Simulation summary

NiMg4Cu4O9 [C2/m], (80-1)-oriented surface, slab: large by the study of adsorption in HSE06+D4 (starting from r2SCAN's structures) => OH adsorption energy (HSE06+D4) 1.61 eV
wolframite-type gallium orthotantalate, (010)-oriented surface, slab: large by the study of adsorption in HSE06+D4 (starting from r2SCAN's structures) => OH adsorption energy (HSE06+D4) 2.17 eV